Relaxed structures from a DFT study of Zn on Ga's site next to a vacancy of O in Ga2O3 (C2/m)

They can include metastable forms and reference structures, such as a clean host or a free molecule. Learned potentials proposed many of the starting structures, and made any amorphous part.

A periodic cell (Ga67O101Zn, charge -1), relaxed in r2SCAN:
169
Lattice="-3.3555 -4.5596 -11.2827 -1.3864 -12.1589 5.6413 -10.8701 6.0794 -5.6413" pbc="T T T"
Ga -13.528 -1.518 -15.257
Ga -13.526 1.523 -15.261
O -13.05 -4.564 -13.49
O -13.06 -1.521 -13.486
O -13.06 1.517 -13.491
Ga -10.184 -2.995 -12.942
Ga -10.177 0.106 -12.939
O -9.197 -4.532 -12.671
O -9.21 -1.459 -12.659
Ga -13.41 -6.084 -12.333
Ga -13.403 -3.045 -12.327
Ga -13.403 0.003 -12.327
O -11.521 -6.083 -11.653
O -5.394 -4.556 -11.645
O -11.523 -3.032 -11.641
O -11.519 0.011 -11.64
O -13.584 -7.601 -10.938
O -7.445 -6.077 -10.931
O -13.574 -4.566 -10.926
O -7.453 -3.035 -10.923
O -13.576 -1.522 -10.921
Ga -11.693 -10.623 -10.217
Ga -11.694 -7.601 -10.242
Ga -5.56 -6.078 -10.23
Ga -11.69 -4.579 -10.219
Ga -5.558 -3.032 -10.241
Ga -11.687 -1.529 -10.23
Ga -11.678 1.525 -10.248
O -9.777 -7.604 -9.885
O -3.646 -6.077 -9.916
O -9.78 -4.56 -9.941
O -9.778 -1.528 -9.907
O -9.778 1.509 -9.894
Ga -8.784 -9.132 -9.623
Ga -8.785 -6.075 -9.624
Ga -8.789 -3.05 -9.616
Ga -8.786 -0.009 -9.617
O -12.037 -12.143 -9.07
O -12.031 -9.108 -9.08
O -5.893 -7.599 -9.069
O -12.031 -6.094 -9.08
O -5.896 -4.551 -9.083
O -12.034 -3.058 -9.073
O -5.908 -1.515 -9.078
O -12.035 -0.008 -9.079
O -12.027 3.038 -9.073
O -8.291 -9.17 -7.881
O -8.292 -6.033 -7.883
O -8.341 -12.146 -7.839
O -8.34 -3.056 -7.842
O -8.33 -0.017 -7.841
Ga -5.449 -10.643 -7.304
Ga -11.498 -8.851 -7.291
Ga -5.423 -7.601 -7.289
Ga -11.497 -6.349 -7.291
Ga -5.442 -4.556 -7.304
Ga -11.562 -3.148 -7.3
Ga -5.434 -1.519 -7.304
Ga -11.567 -0.048 -7.307
Ga -11.566 3.017 -7.301
O -4.45 -12.164 -7.025
O -10.605 -10.504 -7.019
O -4.436 -9.133 -7.025
O -4.436 -6.071 -7.025
O -10.604 -4.697 -7.021
O -4.441 -3.039 -7.02
O -10.594 -1.584 -7.017
O -10.585 1.488 -7.009
O -10.578 4.546 -7.022
Ga -8.684 -13.66 -6.684
Ga -8.691 -10.604 -6.686
Zn -8.569 -7.601 -6.707
Ga -8.688 -4.598 -6.689
Ga -2.52 -3.042 -6.691
Ga -8.68 -1.542 -6.686
Ga -8.672 1.509 -6.688
O -6.783 -13.678 -6.004
O -6.771 -10.651 -5.995
O -12.908 -9.117 -5.992
O -12.908 -6.085 -5.991
O -6.769 -4.549 -5.999
O -6.779 -1.522 -6.006
O -6.782 1.517 -6.002
O -6.671 -7.6 -5.928
O -8.841 -12.161 -5.281
O -8.819 -9.168 -5.258
O -8.818 -6.032 -5.26
O -2.705 -4.561 -5.281
O -8.839 -3.039 -5.286
O -2.714 -1.521 -5.282
O -8.838 -0.005 -5.281
O -8.836 3.038 -5.278
Ga -6.945 -12.149 -4.6
Ga -6.942 -9.109 -4.595
Ga -13.074 -7.605 -4.609
Ga -6.94 -6.087 -4.598
Ga -6.943 -3.047 -4.605
Ga -6.947 0.003 -4.596
Ga -6.948 3.051 -4.586
O -5.033 -15.196 -4.271
O -5.03 -12.162 -4.269
O -11.132 -7.604 -4.348
O -11.165 -4.559 -4.255
O -5.032 -3.035 -4.262
O -11.161 -1.521 -4.266
O -5.038 0.006 -4.266
O -11.161 1.52 -4.267
O -5.025 -9.127 -4.245
O -5.024 -6.07 -4.244
Ga -4.037 -13.679 -3.981
Ga -4.036 -10.644 -3.974
Ga -10.159 -9.131 -3.986
Ga -4.045 -7.598 -3.976
Ga -10.158 -6.077 -3.99
Ga -4.035 -4.552 -3.976
Ga -10.169 -3.042 -3.982
Ga -4.044 -1.514 -3.982
Ga -10.173 0 -3.976
O -7.283 -10.641 -3.428
O -7.306 -7.598 -3.416
O -7.281 -4.554 -3.434
O -7.291 -1.519 -3.442
O -7.296 1.529 -3.435
O -3.577 -13.68 -2.209
O -3.58 -10.638 -2.201
O -9.724 -9.127 -2.202
O -3.573 -7.598 -2.201
O -9.72 -6.088 -2.207
O -3.567 -4.55 -2.202
O -9.703 -3.043 -2.21
O -3.579 -1.51 -2.207
O -3.588 1.534 -2.202
Ga -6.82 -10.639 -1.657
Ga -6.828 -7.593 -1.652
Ga -6.821 -4.55 -1.663
Ga -6.827 -1.501 -1.668
O -5.828 -12.159 -1.369
O -5.836 -9.115 -1.361
O -5.83 -6.073 -1.374
O -11.969 -4.566 -1.374
O -5.835 -3.024 -1.365
Ga -10.055 -4.564 -1.053
Ga -3.906 -12.16 -1.047
Ga -3.923 -9.12 -1.045
Ga -10.054 -7.604 -1.044
Ga -3.92 -6.076 -1.048
Ga -3.922 -3.032 -1.046
Ga -3.931 0.01 -1.047
O -2.033 -9.135 -0.358
O -8.172 -7.603 -0.355
O -2.034 -6.089 -0.36
O -8.167 -4.558 -0.372
O -2.033 -3.04 -0.355
O -4.095 -10.638 0.363
O -4.09 -7.602 0.363
O -10.224 -6.078 0.357
O -4.087 -4.558 0.354
Ga -2.196 -10.656 1.032
Ga -2.2 -7.609 1.043
Ga -2.204 -4.561 1.052
O -6.425 -6.087 1.346
O -6.424 -9.116 1.376
Ga -5.429 -10.634 1.663
Ga -5.43 -7.596 1.666
O -2.547 -12.171 2.208
O -2.556 -9.128 2.201
O -2.542 -6.087 2.2
Ga -2.085 -12.17 3.979
Ga -2.09 -9.125 3.974
